First-principles data

[DFT (LDA)] cubic MgTaNi₂ (Fm3̄m, no. 225): bulk modulus = 186 GPa
[r2SCAN+rVV10] tetragonal MnZn₃Te₄ (P4̄2m, no. 111): hole mass (harmonic mean over directions) = 0.351 m_e, largest spin moment on one atom = 4.509 μB
[rVV10] trigonal Nb₂PtS₄Se₂ (P3m1, no. 156): formation energy = -0.81 eV/atom
[DFT (LDA)] monoclinic In₃GaSbPAs₂ (Cm, no. 8) (remark: doubtful: it includes the strain energy of another functional's geometry): formation energy = -0.15 eV/atom